PBEsol on HSE06 geometries gives a C dopant on an O site in α-Al₂O₃ (space group R3̄c) (charge +1, spin 1/2, about C1 symmetry, nucleus: Al with 5 O at 1.85 to 2.00 Å and 1 C at 2.06 Å, 2.06 Å from the atom with the most spin) (remark: this charge is never the stable one; the isotropic part lacks core polarization) a ²⁷Al Fermi contact coupling A_iso of 47.7 MHz and a ²⁷Al dipolar hyperfine coupling b (A_∥ = a_iso + 2b) of 7.06 MHz. ωB97M-V//PBE0-D3(BJ) predicts that the gas-phase reaction MoF4 → MoF3 + F has a ΔH_r(T = 298 K) of 435.5 kJ/mol. B3LYP-D4/C-PCM gives the first transition state in the aqueous cleavage of the Si-O bond of Si(OSiH3)2F-OSiH3 (a cluster model of SiO2) by F⁻ with NH4⁺ (3 further explicit waters, etchant at 1 mol/L, its parts already together, associative path; at this point: Si-F forms) a Si(central)–O(leaving) bond length of 1.624 angstrom, a magnitude of the unstable-mode frequency of 110 cm-1, a forming Si–F bond distance of 2.335 angstrom and an angle θ between the incipient bond and the bond to the leaving group (LG) of 81 deg. HSE06-D3//r2SCAN+rVV10 gives Ru(EtCp)2 adsorbed on hydroxylated monoclinic ZrO2(-111), with 4.5 bridging OH per nm² (coverage 0.75 × 10¹⁴ cm⁻², molecular state) (remark: not checked against measurements) an E_ad (negative values indicate attraction to the surface) of -1.24 eV. LAK on r2SCAN geometries gives an O atom (bonded to 1 In and 2 Ga; 3.01 Å from the defect) at an O vacancy holding one H (charge +1; as H on metal; the missing O was bonded to 2 In and 2 Zn; nearest metals Zn at 1.7 Å, Zn at 2.0 Å, In at 2.1 Å, In at 3.0 Å and In at 3.5 Å) in a-InGaZnO₄ (cooling rate 270 K/ps) (remark: such values missed their lab check; a learned potential made the glass) a ¹⁷O quadrupolar coupling constant C_Q of 4.15 MHz. r2SCAN+rVV10//rev-vdW-DF2 gives O–Si bond cleavage in SiO* to form O* and Si* on Ni-terminated δ-Ni₂Si(100) (axis convention b < a < c) (remark: the same calculation in rev-vdW-DF2 missed its lab check) a barrier height from the adsorbed reactant to the transition state of 0.75 eV and a transition-state energy referenced to the vapour-phase reactant of -2.17 eV. harmonic transition-state theory on RPBE//rev-vdW-DF2 gives the reaction CH2OH* → CH2* + OH* on Si-terminated Mo3Si(110) a log10 of the forward rate coefficient in s⁻¹ at 200 °C of 8.4, a log10 of the forward rate coefficient in s⁻¹ at 300 °C of 9.2, a log10 of the forward rate coefficient in s⁻¹ at 400 °C of 9.8 and a log10 of the reverse rate constant in s⁻¹ at 300 °C, per site at unit coverages of 0.4. r2SCAN+rVV10 on r2SCAN geometries predicts that cleavage on the (100) plane of AlRu (space group Pm3̄m) (cut between atomic planes 1.49 Å apart, with Ru outermost on one side and Al on the other, reconstructed in a cell of 4.22 × 4.22 Å) (remark: not checked against measurements; r2SCAN probably overstates the clean faces' magnetism) has a relaxed cleavage energy (sum over both faces, most stable structure found in r2SCAN) of 6.09 J m-2. a collision-limit estimate on r2SCAN-D4//PBE0-D3(BJ) gives the gas-phase reaction InMe2(OCH2CF3) → InMe2 + OCH2CF3 (remark: not checked against measurements) a log10(k∞,max/s⁻¹) at 200 °C of -17.9, a log10(k∞,max/s⁻¹) at 300 °C of -11.2 and a log10(k∞,max/s⁻¹) at 400 °C of -6.6. RPBE gives In (space group I4/mmm) (body-centred tetragonal structure, in tension along [001], other stresses relaxed) (remark: the same calculation in r2SCAN missed its lab check; in r2SCAN the structure is unstable, or nearly so, even before it's strained; earlier instabilities weren't tested) an ideal tensile strength σ_ideal at the first Cauchy stress maximum of 3.56 GPa. r2SCAN+rVV10 gives the reaction O-H* + HfCp2Cl2 → O-Hf(C5H5)2Cl* + HCl (HfCp2Cl2 = dichlorobis(cyclopentadienyl)hafnium) on native oxide of tungsten, modeled as amorphous WO₃ with 4.1 OH per nm² (in-plane cell area 1.46 nm²) (remark: a structure isn't fully relaxed; one patch of a glass that a learned potential made) a Bader net atomic charge of the reacting O at the saddle point of -1.20 e, a Bader net atomic charge of the reacting H at the saddle point of 0.50 e, a Bader net atomic charge of the reacting Hf at the saddle point of 2.30 e and a Bader net atomic charge of the reacting Cl at the saddle point of -0.57 e. DFT (r2SCAN) predicts that polar orthorhombic (Pca21) Hf0.5Zr0.5O2 with Zn on 3.12% of the cation sites and compensating vacancies on 1.56% of the O sites (stress-free, one quasi-random Zr16Hf15ZnO63 cell, uniform polarization reversal with the polar and spacer layers swapping roles) (remark: the same calculation in r2SCAN+rVV10 missed its lab check; another path to the same state is lower; real films switch at far lower fields) has an E_c (intrinsic, max. path slope, forward) of 14.3 MV/cm and an E_c (intrinsic, max. path slope, backward) of 11.6 MV/cm. RPBE ΔSCF on r2SCAN+rVV10 geometries gives an O atom (bonded to 2 H, and to Al of the surface) of intact adsorbed H2O on bare NiAl(110) (coverage 1.08 per nm²) (remark: its lab check passed, but had no case like this) a BE(O 1s) relative to the Fermi edge with single-line experimental calibration of 534.09 eV. r2SCAN with a full core hole gives an O atom (neighbours Zn at 1.91 Å (which has 3 O), Ga at 1.93 Å (4 O), Zn at 1.99 Å (4 O), Zn at 2.17 Å (4 O); 2.67 Å from the defect) at an O vacancy (charge 0; the missing O was bonded to 1 Ga and 3 Zn; nearest metals Zn at 1.5 Å, Ga at 1.5 Å, Zn at 2.0 Å, Zn at 2.3 Å and Zn at 3.4 Å) in amorphous multicomponent oxide with In, Ga and Zn cations in a mole ratio of 1:3:6 (broadening = 1 eV, energy calibrated to expt. ZnO peak) (remark: such values missed their lab check; a learned potential made the glass) an oxygen K-edge XAS onset (0.25 Mb cross-section threshold) of 532.11 eV, a center of gravity of the O K-edge absorption from 528 to 548 eV of 538.61 eV, an oxygen K-edge absorption peak energy (1st of 4 peaks) of 533.4 eV, an energy of the 2nd of 4 peaks in the O K-edge XANES of 535.6 eV, an O K-edge absorption peak energy (3rd of 4 peaks) of 537.2 eV and a location of the 4th of 4 maxima in the O K-edge absorption cross-section of 541.5 eV. r2SCAN+rVV10 gives one molybdenum atom on an unsupported, defect-free monolayer of 1T-HfS₂ (at the site where it adsorbs) a Bader effective charge of Mo, positive for electron loss of 0.71 e, a Mo magnetic moment (Hirshfeld) of 0.00 μB, a total magnetisation of 0 μB, a closest Mo–S distance of 2.31 angstrom and a closest Mo–Hf distance of 2.94 angstrom. r2SCAN-D4//ωB97X-D3(BJ) predicts that the gas-phase dissociative ionization e⁻ + GeCl2Br2 → GeCl2Br⁺ + Br + 2 e⁻ (remark: not checked against measurements) has a 0 K thermochemical threshold energy of 11.53 eV.